DFT results

According to HSE06+D3, ordered Ge0.1Si0.9 (R-3m) has a volume of 19.8 Å³/atom.
According to r2SCAN+rVV10, the (001) surface of Zn2GeTe4 (I-42m) has a surface energy of 0.48 J/m2.
At the r²SCAN level, Ir8SnSi13S11 (P1) shows a bulk modulus of 143 GPa.
At the r²SCAN level, the (0001) surface of Au12Cu56Si9 (R-3) shows a surface energy of 0.85 J/m2.